{"formula": "Cd2I3Br", "sg": "Pmm2, no. 25", "xc": "r²SCAN+rVV10", "m_h* (∥ a) [m0]": 0.51, "m_h* along c [m0]": 5.5, "effective hole mass parallel to b [m0]": 11}
{"formula": "AgPbScF6", "sg": "P-31c", "xc": "DFT-r2SCAN", "hole eff. mass (ab plane) [m0]": 24, "m_h* along c [m0]": 18}
{"formula": "Ba2SnSe2S2", "sg": "P21/m, no. 11", "xc": "r²SCAN+rVV10", "effective hole mass parallel to b [m0]": 0.30, "hole effective mass at 8° from the normal to the bc plane [m0]": 2.1, "hole effective mass at 8 degrees from the crystallographic c direction [m0]": 2.5}
{"formula": "MnNbO4 (manganese niobium oxide)", "sg": "P2/c, no. 13", "xc": "r²SCAN+U", "hole effective mass at 8° from [10−1] [m0]": 0.57, "effective hole mass parallel to b [m0]": 1.2, "hole effective mass at 5° from [101] [m0]": 5.2}